AMSET without the carriers' screening of phonons (r2SCAN's bands fitted to HSE06's, with spin-orbit coupling) predicts that SnRbSb (space group #186) (temperature: 600, bands: hse06, carriers: electrons, doping: 19) has a mobility of electrons at 600 K by AMSET of 328 cm²/(V s), a mobility of electrons at 600 K by AMSET along the second-best axis of 378 cm²/(V s), a share of polar phonons in the pure crystal's scattering of electrons at 600 K of 91 %, a rate at which polar phonons scatter electrons in the pure crystal at 600 K of 37.2 per ps, a mobility with 10¹⁹ electrons per cm³ at 600 K by AMSET of 187 cm²/(V s) and a conductivity with 10¹⁹ electrons per cm³ at 600 K by AMSET of 300 S/cm.